DFT results

Within HSE06, complex of Cr_W and a nearby H adatom in unsupported monolayer 2H-WS2 (remark: such sites, shapes and spins missed their lab check) is found to have a q_Bader(Cr), charge state -1 of 1.22 e, a nearest-neighbour H–S distance in charge state -1 of 1.36 Å, a z(H) − z(outer atomic plane), charge state q = -1 of 1.07 Å and a q_Bader(H), charge state -1 of 0.00 e.

Within r²SCAN+rVV10, interstitial Cr in h-BN (P63/mmc) is found to have a QTAIM charge of the Cr atom with the defect in the +2 charge state of 1.35 e, a QTAIM charge of the Cr atom with the defect in the +1 charge state of 0.98 e, a QTAIM charge of the Cr atom with the defect in the 0 charge state of 0.75 e and a QTAIM charge of the Cr atom with the defect in the -1 charge state of 0.71 e.